LiCa2Mg3Au6 [Cmmm]
functional: optB88-vdW
calculated Eg: 0.00 eV

FePdPt2 [P4/mmm], +1.5% uniaxial strain along [110]
functional: r2SCAN
calculated Eg: 0.00 eV

Mn3Mo [Immm]
functional: LDA
remark: doubtful
calculated Eg: 0.00 eV

Ti5Ru [Cmmm], +3% [100] uniaxial strain, lateral dimensions fixed
functional: optB86b-vdW
calculated Eg: 0.00 eV

CdAl4As4S [R3m], (10-10)-plane biaxial strain: +1%, cell clamped out of plane
functional: r2SCAN0
calculated Eg: 3.07 eV

NaC2S2 [C2/m]
functional: GW (G₀W₀@PBEsol)
calculated Eg: 2.38 eV

spinel cadmium aluminum oxide, +4.5% [110]/[001] shear strain
functional: evGW0@r2SCAN
calculated Eg: 4.94 eV

VIr [I4_1/amd], in the TaIr lattice
functional: r2SCAN+rVV10
calculated Eg: 0.00 eV

Cu6InSn [Fm-3m]
functional: HSE06
calculated Eg: 0.00 eV

RuOI2 [Immm]
functional: HSE12s
calculated Eg: 0.00 eV

HfSn2Se6 [C2/m], in the TiSn2Se6 lattice
functional: r2SCAN+rVV10
calculated Eg: 0.31 eV

TlHSnF6 [P1]
functional: r2SCAN
calculated Eg: 4.53 eV